Task: estimate the r²SCAN result for ordered Cd0.25Zn0.25Hg0.5S0.25Te0.75 (Amm2) ((001) in-plane biaxial strain of -2.4%).
Answer: volume 30.5 Å³/atom

Q: What does r2SCAN+SOC give for ordered SrMg0.5Zn0.5 (R3m)?
A: The formation energy is -0.06 eV/atom.

Q: What does RPA@r2SCAN give for RhPt2Sn (P4/mmm)?
A: The formation energy is -0.44 eV/atom.

Q: What does PET-MAD-S 1.6 (machine-learned potential) give for CdTl4Sb4Te (R3m)?
A: The shear modulus (Hill average) is 15.13 GPa, the Young's modulus (Hill average) is 40.25 GPa, the elastic constant C11 is 65.32 GPa, the elastic constant C12 is 28.92 GPa, the elastic constant C13 is 24.96 GPa and the elastic constant C33 is 67.47 GPa.